Calculated properties

With PBEsol, we obtain for Fe5Pt3 in Im-3m an E_f of 0.0 eV per atom.
Calculations on Rh2InGe3 in Fmm2 with LAK (remark: doubtful: it includes the strain energy of another functional's geometry) yield an E_f of -0.2 eV per atom.
With r2SCAN, we obtain for Pd8GeSi3 in Pm (remark: doubtful: it includes the strain energy of another functional's geometry) an E_f of -0.6 eV per atom.
Calculations on ZnSn3O4 in Pmm2 with r2SCAN (remark: doubtful: it includes the strain energy of another functional's geometry) yield an E_f of -1.3 eV per atom.
With LDA, we obtain for MnCo5Pd2 in P3m1 (remark: doubtful) an E_f of 0.1 eV per atom.
Calculations on SnCdS2 in R-3m with LDA yield an E_f of -0.6 eV per atom.
With PET-OMat-S (machine-learned potential), we obtain for ordered Cd0.2Hg0.8Se in I-4m2 an E_f of -0.3 eV per atom.
With PBE, we obtain for ordered SnS0.5Se0.5 in P4/mmm an E_f of -0.4 eV per atom.
With PBE, we obtain for ErNi9In2 in P4/mbm an E_f of -0.2 eV per atom.
With LAK, we obtain for AuSbSSe in R3m an E_f of -0.2 eV per atom.
With MACE-MPA-0 (machine-learned potential), we obtain for MgGa2N2 in R-3m an E_f of -0.4 eV per atom.
Calculations on CaZnO2 in P-4m2 with r2SCAN+rVV10 yield an E_f of -2.3 eV per atom.
Calculations on ordered NbMoS0.5Se3.5 in P3m1 with PBE (remark: doubtful: it includes the strain energy of another functional's geometry) yield an E_f of -0.8 eV per atom.
Calculations on ordered Sb2S0.5Se0.5Te2 in C2/m with SevenNet-l3i5 (machine-learned potential) (remark: doubtful: it includes the strain energy of another functional's geometry) yield an E_f of -0.2 eV per atom.
With LDA, we obtain for MoIrSi in F-43m an E_f of -0.3 eV per atom.
Calculations on half-Heusler LiInSn with PET-OMAD-S (machine-learned potential) yield an E_f of -0.2 eV per atom.